We ran PBEsol ΔSCF on r²SCAN+rVV10 geometries on a surface Co atom (bonded to 7 Si, and to C of the adsorbate; 0.4 Å below the adsorbate-free surface's top heavy atom) beside reacted CF3COOH (split into OH (on Co and Si) and C2F3O (on Co and Si)) on (111)-oriented CoSi2 with a bare surface ending in the atomic planes Si, Co, Si (adsorption density 0.91 nm⁻²) (remark: its lab check passed, but had no case like this; its calibration, in a metal, may not carry over; other products may be lower) and found that its Co 2p3/2 binding energy (referenced to the Fermi level, calibrated to one measured line) is 779.04 eV.